DFT results

| compound | symmetry | system | theory | remark | result |
|---|---|---|---|---|---|
| alpha-quartz SiO2 | P3221 | F on O's site, net spin 0 μB at charge +1 and 1 μB at charge 0 | r2SCAN | one charge is never the lowest (negative U); such energies were too low in their lab check | E_abs for electron photoemission to the conduction band from q = 0 (vertical) 5.19 eV; Eem for hole capture at q = 0 (vertical, if radiative) 1.42 eV |
| baddeleyite-type hafnium(IV) oxide | - | F-H pair (F_O–Hᵢ), on the O site with 3 Hf neighbours at a mean 2.08 Å, net spin 0 μB at charge 0 and 1 μB at charge -1 | HISS | one charge is never the lowest (negative U); such values missed their lab check | E_abs for electron photoemission to the conduction band from q = -1 (vertical) 1.30 eV |
| beta-Si3N4 | P63/m | interstitial Si, net spin 0 μB at charge -2 and 1 μB at charge -3 | HISS | such values missed their lab check | E_abs for electron photoemission to the conduction band from q = -3 (vertical) 2.53 eV; Eem for hole capture at q = -3 (vertical, if radiative) 4.09 eV |
| monoclinic gallium sesquioxide | - | Ga vacancy (VGa), on the Ga site with 4 O neighbours at a mean 1.84 Å, net spin 3 μB at charge +2 and 2 μB at charge +1 | r2SCAN | the same atoms are lower as another defect; the spin is unsure; one charge would lose its carrier to a band; the host also self-traps holes; such energies were too low in their lab check | optical ionization energy (vertical) for hole detrapping from charge +2 1.54 eV |
| indium gallium zinc oxide | P2/m, monoclinic | Os-on-Ga substitution (OsGa), with its cations ordered, net spin 2 μB at charge +1 and 3 μB at charge 0 | r2SCAN | a lower electronic state was found; one charge would lose its carrier to a band; such energies were too low in their lab check | E_abs for electron photoemission to the conduction band from q = 0 (vertical) 0.90 eV; Eem for hole capture at q = 0 (vertical, if radiative) 0.89 eV |
| m-zirconium(IV) oxide | - | Al-on-Zr substitution (AlZr), net spin 2 μB at charge +1 and 1 μB at charge 0 | DD-r2SCAN | the same atoms are lower as another defect; the host also self-traps holes; such values missed their lab check | optical ionization energy (vertical) for hole detrapping from charge +1 2.26 eV |
| elemental silicon | - | Ca interstitial (Caᵢ), net spin 1 μB at charge +1 and 2 μB at charge 0 | HSE06 | the spin is unsure; depends on the cell's size; such energies were too low in their lab check | E_abs for electron photoemission to the conduction band from q = 0 (vertical) 0.05 eV; Eem for hole capture at q = 0 (vertical, if radiative) 1.08 eV; optical ionization energy (vertical) for hole detrapping from charge +1 1.12 eV |
| bixbyite In2O3 | Ia-3 | Al on In's site, on the In site with 6 O neighbours at a mean 2.19 Å, net spin 1 μB at charge +1 and 0 μB at charge 0, in a metastable form at charge 0 | r2SCAN | the host also self-traps holes; such energies were too low in their lab check | optical ionization energy (vertical) for hole detrapping from charge +1 1.11 eV |